Computed values

## baddeleyite (zirconium oxide), Zr-site Mg (Mg_Zr), overall spin moment 1 μB when the defect charge is -1, 0 μB when it is -2
HISS results
remark: one charge is never the lowest (negative U); the host also self-traps holes; such barriers missed their lab check, and real ones can be far lower
Marcus barrier for hole capture in charge state -2: 0.00 eV

## Zn_Mo defect at a depth of 0.1 Å in Mo/Si-terminated tetragonal MoSi2(110)
r2SCAN+rVV10 on rescaled rev-vdW-DF2 geometries results
remark: the same calculation in rev-vdW-DF2 missed its lab check on pure metals
energy to replace one molybdenum atom with zinc using the elemental solids as reservoirs: 1.00 eV
energy of the impurity at this site relative to the same kind of site 4.6 Å deep (negative means more stable here): -3.03 eV

## hexagonal lanthanum(III) oxide, La-site Co (Co_La), overall spin moment 4 μB when the defect charge is 0, 3 μB when it is -1
HSE06 + one-dimensional multiphonon theory results
remark: depends on where the coupling is taken; such values missed their lab check badly, and real capture can be far faster
σn (direct multiphonon, 300 K, q = 0): 2.1e-22 cm²
σn (direct multiphonon, 150 K, q = 0): 1.3e-23 cm²
σn (direct multiphonon, 450 K, q = 0): 3.7e-21 cm²
direct multiphonon electron capture coefficient at room temperature for the defect in charge state 0: 2.4e-15 cm³/s
apparent activation energy for thermally activated electron capture, from σn(T) near 300 K, capture at charge 0: 0.16 eV

## tantalum metal (space group Im-3m), Rh diffusion via vacancies, substitutional on the Ta site, paired with V_Ta
DFT-r2SCAN results
remark: this method missed its lab check on differences between solutes
diffusion activation energy at the equilibrium vacancy concentration: 4.67 eV
Q at fixed vacancy concentration: 1.50 eV